First-principles data

HISS+SOC run on monoclinic TaAgSrS4(001) surface in #11, 7.7 Å film finished: electron affinity (EA) = 3.13 eV
r²SCAN+D3(BJ) run on GaAs in P42/mnm, (100) surface, 10.4 Å film finished: electron affinity (EA) = 3.95 eV; vs experiment: GaAs (F-43m): electron affinity 4 eV (single crystal, (100) face, photoemission yield spectroscopy)
r2SCAN meta-GGA run on HfS2Cl2, I substituting for Cl in a sheet, 1 in 12 finished: electron affinity (EA) = 4.17 eV
HSE06 hybrid DFT run on Mg3N2 in P63/mmc, (10-10) surface, 12.0 Å film finished: electron affinity (EA) = 2.65 eV
r²SCAN+D3(BJ) run on niobium trisulphide-I, nanosheet, 1 layer finished: electron affinity (EA) = 4.40 eV
optB86b-vdW run on orthorhombic WSeTe in #59, nanosheet, 1 layer finished: electron affinity (EA) = 3.83 eV
GGA-PBEsol run on hexagonal BeLiAs(11-20) surface in #186, 9.6 Å film finished: electron affinity (EA) = 3.37 eV
HSE06 hybrid DFT run on ScCuOS in P4/nmm, (100) surface, 7.2 Å film (remark: doubtful: the cells may differ in a second way, such as a distortion that only some of them made, so their differences needn't come from the stated change) finished: electron affinity (EA) = 2.04 eV
DFT-LDA run on monoclinic SnGeSSe3 in #11, nanosheet, 1 layer finished: electron affinity (EA) = 5.70 eV
r2SCAN meta-GGA run on hexagonal AlB2N3 in #193, nanosheet, 5 layers finished: electron affinity (EA) = 1.75 eV
r2SCAN meta-GGA run on Rh2S3 in Pbcn, (010) surface, 11.9 Å film finished: electron affinity (EA) = 5.57 eV
r²SCAN+D3(BJ) run on trigonal Zn2MgN2(10-11) surface in #164, 10.2 Å film finished: electron affinity (EA) = 3.17 eV
SCAN+rVV10 run on trigonal Sr2CN2F2(10-11) surface in #164, 9.6 Å film finished: electron affinity (EA) = 1.05 eV
HSE06 hybrid DFT run on trigonal ZnHg2STe2(11-20) surface in #156, 8.7 Å film finished: electron affinity (EA) = 4.05 eV
HSE03 run on monoclinic AlWO4(110) surface in #12, 14.5 Å film finished: electron affinity (EA) = 4.27 eV
TM run on tetragonal MgBa2S2I2(100) surface in #139, 9.9 Å film finished: electron affinity (EA) = 2.39 eV
r2SCAN meta-GGA run on rhombohedral AuBa2N(11-20) surface in #166, 10.0 Å film finished: electron affinity (EA) = 1.97 eV
TASK run on Ga2Al3P3Sb2 in Imm2, (100) surface, 8.1 Å film finished: electron affinity (EA) = 3.68 eV
GAM run on monoclinic Yb2OS2(010) surface in #14, 10.0 Å film (remark: 4f levels left out) finished: electron affinity (EA) = 3.39 eV
HISS+SOC run on Ag2HgGeSe4 in I-42m, (100) surface, 8.8 Å film finished: electron affinity (EA) = 5.23 eV
DFT-LDA run on Sb2STe2, nanosheet (remark: doubtful) finished: electron affinity (EA) = 4.79 eV
SCAN run on NaHF2 in Pnnm, (001) surface, 6.9 Å film finished: electron affinity (EA) = 1.24 eV
r2SCAN meta-GGA run on trigonal PbCoRuO6(11-20) surface in #149, 10.1 Å film (remark: doubtful) finished: electron affinity (EA) = 6.08 eV
GGA-PBEsol run on PdN2O6, neutral N monovacancy in a sheet, 36-atom cell (remark: doubtful) finished: electron affinity (EA) = 6.05 eV
MGGAC run on orthorhombic SrN6(010) surface in #70, 14.4 Å film finished: electron affinity (EA) = 1.76 eV
TM run on rhombohedral Zn4CdSeTe4(11-20) surface in #160, 8.6 Å film finished: electron affinity (EA) = 3.56 eV
vdW-DF run on half-Heusler NiZrGe(110) surface, 8.2 Å film finished: electron affinity (EA) = 3.41 eV
HSE06 hybrid DFT run on Sr2Ca2Bi2S in I4/mmm, (100) surface, 5.2 Å film finished: electron affinity (EA) = 2.15 eV
DFT-LDA run on tetragonal AgLaOSe(100) surface in #129, 8.2 Å film finished: electron affinity (EA) = 3.11 eV
HSE06 hybrid DFT run on In2GeS in I-42d, (110) surface, 6.3 Å film finished: electron affinity (EA) = 3.97 eV
r2SCAN meta-GGA run on monoclinic AuNaSe2(010) surface in #14, 4.2 Å film finished: electron affinity (EA) = 3.54 eV
GGA-PBEsol run on BaPbF6 in R-3, (11-20) surface, 7.4 Å film finished: electron affinity (EA) = 5.98 eV